DFT results

| Compound | Space group | Theory | Result |
|---|---|---|---|
| Ba3 O11 Sr3 Ta2 | #1 | hybrid DFT (HSE06) | heat of formation -2.98 eV/atom |
| half-Heusler ScPtSb | - | DFT (r2SCAN) | crystal density 9.38 g cm⁻³; energy relative to the most stable decomposition products -265 meV per atom; cohesive energy of the solid 5.39 eV/atom |